Computed values

With r2SCAN on HSE06 geometries, we obtain for F on O's site next to Nb on Hf's site in monoclinic HfO2 (P21/c) (charge 0, spin 1, on the O site with 3 Hf at a mean 2.08 Å, about C1 symmetry, nucleus: Hf with 7 O at 2.02 to 2.26 Å, 3.92 Å from the atom with the most spin) (remark: hardly checked against measurements for such a metal; the isotropic part lacks core polarization) an isotropic component of the ¹⁷⁷Hf hyperfine tensor of 3.33 MHz and a ¹⁷⁷Hf dipolar HFC A_dip (A∥ = A_iso + 2A_dip) of -0.24 MHz.